Calculated properties

In the lab, undoped Mg3N2 (anti-bixbyite, Ia-3) shows a band gap of 2.8 eV. At the M08-SO level, Sr_Mg in Mg3N2 [Ia-3] (substituted fraction x = 1/24) shows a calculated largest spacing between adjacent energy levels near the Fermi level of 5.013 eV and a calculated HOMO-LUMO energy gap ΔE_HL of 5.013 eV.
According to HSE, Au_Cu in CuPd6As [C2/m] (substituted fraction x = 1/4) has a density of states within about 0.4 eV of the Fermi energy of 0.422 states/eV per atom.
According to HSE, BiSnBa2O6 [Fm-3m] has a density of states within about 0.4 eV of the Fermi energy of 0.089 states/eV per atom.
According to MACE-MPA-0 (machine-learned potential), H_i^× in ZrHf5C3N3 [P3m1] (relative to the pure elements, supercell of 36 atoms) has a defect formation enthalpy ΔH_f of 0.96 eV.
At the MS-B86bl level, Zn_Mg in Co4Mg3Si4 [I-43m] (substituted fraction x = 1/12) shows a density of states within about 0.4 eV of the Fermi energy of 0.414 states/eV per atom.
According to HSE03, a neutral Pt vacancy (site 1 of 3) in SrPt3 [R-3m] (36-atom cell) has a density of states within about 0.4 eV of the Fermi energy of 0.490 states/eV per atom.
According to r²SCAN, a neutral vanadium antisite on the tellurium site (next to 1 Ag and 2 V) in VAgSrTe3 [P21/m] (24-atom supercell) has an average outward relaxation of the first-neighbor shell around the defect of -0.383 Å and a largest displacement of a host atom of 1.433 Å.
According to GGA-PBEsol, As_Se in CoK5SeO2 [P4/mmm] (substituted fraction x = 1/4) has a total magnetization of the cell of 9 Bohr magnetons and a maximum local spin moment of 1.778 Bohr magnetons.
At the rVV10 level, Pt_Te^× (site 1 of 2) in Pt3HfSe6Te2 [P3m1] (relative to the pure elements, supercell of 36 atoms) shows a defect formation enthalpy ΔH_f of 1.35 eV.
According to GGA-PBEsol, a neutral N vacancy (site 3 of 3) in Ti2W3C2N3 [P3m1] (40-atom cell, from the pure elements) has a defect formation enthalpy ΔH_f of 3.63 eV.
At the HSE12s level, the (001) surface of CrCuAl [P4/nmm] (8.4 Å film) (remark: doubtful: it includes the strain energy of another functional's geometry) shows a surface energy σ of 1.64 J/m2.
At the GGA-PBEsol level, a (010) slab of CuScSrTe3 [P21/m] (8.4-Å-thick slab) shows a surface energy σ of 0.56 J/m2.
According to HSE, a (100) slab of BiPd3 [Pmma] (16.4-Å-thick slab) has a calculated band gap of 0.00 eV.
According to SevenNet-0 (machine-learned potential), FePt3Ni3 [Cm] has a volume per atom of 13.0 Å³ per atom.
At the PBEsol+DMFT level, v_Mn^× (site 2 of 2) in Mn3CrS6 [R-3] (30-atom supercell) shows a largest paramagnetic-state d-shell local moment at long times of 2.680 Bohr magnetons and a largest unscreened (instantaneous) d-shell local moment of 3.037 Bohr magnetons.
At the HSE level, Sn3Ge2Si7 [P3m1] shows a calculated largest spacing between adjacent energy levels near the Fermi level of 0.700 eV and a calculated HOMO-LUMO energy gap ΔE_HL of 0.700 eV.
According to r²SCAN, the (110) surface of ZrNbMn2 [Fm-3m] (8.7 Å film) has a net magnetic moment μ of 1.22 μ_B/atom.
At the HSE12s level, a (11-20) slab of Sn6InCu3Au2 [R-3] (7.5-Å-thick slab) (remark: doubtful: it includes the strain energy of another functional's geometry) shows a surface energy σ of 0.61 J/m2.
At the PET-MAD-S 1.6 (machine-learned potential) level, AlCuPd2 [I4/mmm] shows a bulk modulus B_0 of 146 GPa.
At the HSE level, v_La^× (site 2 of 5) in AlYLa14 [P4/mmm] (relative to the pure elements, supercell of 32 atoms) (remark: doubtful: it includes the strain energy of another functional's geometry) shows a defect formation enthalpy ΔH_f of 1.52 eV.
At the r2SCAN+D3(BJ) level, Au4K2AsPSe8 [P222] (remark: doubtful) shows an electron effective mass of 0.87 mₑ.
According to r²SCAN, a (11-20) slab of Ru2BaO6 [P-31m] (10.6-Å-thick slab) has a density of states within about 0.2 eV of the Fermi energy of 0.498 states/eV per atom.
At the LDA level, Nb_Mo in gamma-MoNa2O4 (substituted fraction x = 1/4) (remark: doubtful: it includes the strain energy of another functional's geometry) shows a substitutional energy of 1.19 eV.
According to r2SCAN+SOC, a neutral In vacancy in Ag3CuIn8 [P422] (24-atom cell) has a density of states within about 0.4 eV of the Fermi energy of 0.387 states/eV per atom.
At the mBEEF level, a (100) slab of CoHfSi [I4/mmm] (3.7-Å-thick slab) shows a density of states within about 0.2 eV of the Fermi energy of 1.162 states/eV per atom.
At the HSE level, a (11-20) slab of NiPt2Ti3Si3 [P3m1] (4.1-Å-thick slab) shows a calculated minimum vertical band gap of 0.432 eV.
According to optPBE-vdW, a (100) slab of Ga2InAs2Sb [I-4m2] (8.4-Å-thick slab) (remark: doubtful: it includes the strain energy of another functional's geometry) has a surface energy σ of 0.56 J/m2.
According to MACE-MPA-0 (machine-learned potential), Ga2CuPt4La [R-3m] has a stiffness matrix element C44 of 34.13 GPa and a Poisson's ratio (Voigt–Reuss–Hill average) of 0.385.
According to HSE, the (010) surface of Na4TlI5 [Immm] (6.6 Å film) has a calculated band gap of 4.46 eV.
At the HSE level, Nb2Ti2C3N [R-3m] (remark: doubtful: it includes the strain energy of another functional's geometry) shows an E_f of -1.07 eV atom⁻¹.
At the PBEsol+DMFT level, CoZr6As2 [P31m] shows a largest paramagnetic-state d-shell local moment at long times of 0.106 Bohr magnetons and a largest unscreened (instantaneous) d-shell local moment of 1.456 Bohr magnetons.
According to GGA-PBEsol, a (110) slab of AuRhLa3 (thickness: approx. 12 Å, indexing: ordered cell) has a work function Φ of 2.90 eV.